Compound	Case	Functional	Remark	Passivation energy relative to molecular N2 and O2, EF at GaN mid-gap, negative when exothermic [eV]
O vacancy with 2 N in place of 2 O beside it near the interface of Al2SiO5 on GaN(0001)	0.8 Å into amorphous Al2SiO5 from interface 1 (Ga face, (0001), of GaN)	HISS	one site in one model; a lower structure may be missing; involves a charge at which two N have bonded as N2 or its anion; the defect moves or rebonds away from this site; includes a wider rearrangement of the stack; an unsure charge correction; not checked against measurements	7.94